- CdI2-type rhodium ditelluride: r2SCAN+D4 free-carrier plasma frequency along the direction where it is highest 5.74 eV, resistivity–MFP product 12.9 10⁻¹⁶ Ω m², product of bulk resistivity and mean free path along the most favourable axis 11.0 10⁻¹⁶ Ω m², resistivity × electron MFP, worst axis 19.6 10⁻¹⁶ Ω m²